Task: estimate the r²SCAN with half a core hole result for an O atom (neighbours Ga at 1.83 Å (which has 5 O), Zn at 1.96 Å (4 O), Zn at 1.98 Å (4 O)) in amorphous Ga-Zn oxide (Ga:Zn = 1:1) (defect-free, quenched sample 3, 1 eV broadening, energy scale calibrated to ZnO's measured peak) (remark: such values missed their lab check; a learned potential made the glass).
Answer: onset of the O K-edge absorption (where the cross-section reaches 0.25 Mb) 531.98 eV, centroid of the O K-edge absorption (over 528 to 548 eV) 538.98 eV, peak energy of the O K-edge absorption (1st of 2 peaks) 537.3 eV and peak energy of the O K-edge absorption (2nd of 2 peaks) 538.9 eV

Task: estimate the r²SCAN with a full core hole result for an O atom (neighbours Zn at 1.93 Å (which has 3 O), Zn at 2.02 Å (4 O), In at 2.10 Å (5 O), In at 2.25 Å (6 O); 2.25 Å from the defect) at an O vacancy (charge +2; the missing O was bonded to 1 In and 3 Zn; nearest metals Zn at 1.9 Å, Zn at 2.1 Å, In at 2.6 Å, Zn at 2.9 Å and Ga at 3.3 Å) in a-InGaZnO4 (cooling rate 270 K/ps) (1 eV broadening, energy scale calibrated to ZnO's measured peak) (remark: such values missed their lab check; a learned potential made the glass; includes a lasting rearrangement of the glass).
Answer: onset of the O K-edge absorption (where the cross-section reaches 0.25 Mb) 531.98 eV, centroid of the O K-edge absorption (over 528 to 548 eV) 538.37 eV, peak energy of the O K-edge absorption (1st of 3 peaks) 533.4 eV, peak energy of the O K-edge absorption (2nd of 3 peaks) 535.9 eV and peak energy of the O K-edge absorption (3rd of 3 peaks) 542.7 eV

Q: What does r²SCAN with half a core hole give for an O atom (neighbours Ga at 1.81 Å (which has 4 O), Zn at 1.94 Å (3 O), In at 2.09 Å (5 O); 2.86 Å from the defect) at an O vacancy (charge 0; the missing O was bonded to 1 Ga and 3 Zn; nearest metals Zn at 1.6 Å, Ga at 1.7 Å, Zn at 2.3 Å, Zn at 2.5 Å and In at 3.2 Å) in non-crystalline In–Ga–Zn oxide with [In]:[Ga]:[Zn] = 3:2:1 (1 eV broadening, energy scale calibrated to ZnO's measured peak) (remark: such values missed their lab check; a learned potential made the glass)?
A: The onset of the O K-edge absorption (where the cross-section reaches 0.25 Mb) is 532.18 eV, the centroid of the O K-edge absorption (over 528 to 548 eV) is 538.85 eV, the peak energy of the O K-edge absorption (1st of 3 peaks) is 534.5 eV, the peak energy of the O K-edge absorption (2nd of 3 peaks) is 537.9 eV and the peak energy of the O K-edge absorption (3rd of 3 peaks) is 544.1 eV.

Task: estimate the LAK with a full core hole on r²SCAN geometries result for an O atom (neighbours Ga at 1.82 Å (which has 5 O), Ga at 1.86 Å (5 O), In at 2.07 Å (5 O); 3.01 Å from the defect) at an O vacancy (charge 0; the missing O was bonded to 1 In and 2 Ga; nearest metals Ga at 1.6 Å, Ga at 1.6 Å, In at 2.3 Å, Ga at 3.5 Å and Ga at 3.8 Å) in amorphous In-Ga-Zn oxide (In:Ga:Zn = 2:3:1) (1 eV broadening, energy scale calibrated to ZnO's measured peak) (remark: such values missed their lab check; a learned potential made the glass).
Answer: onset of the O K-edge absorption (where the cross-section reaches 0.25 Mb) 531.53 eV, centroid of the O K-edge absorption (over 528 to 548 eV) 539.25 eV, peak energy of the O K-edge absorption (1st of 4 peaks) 534.2 eV, peak energy of the O K-edge absorption (2nd of 4 peaks) 536.6 eV, peak energy of the O K-edge absorption (3rd of 4 peaks) 539.5 eV and peak energy of the O K-edge absorption (4th of 4 peaks) 541.7 eV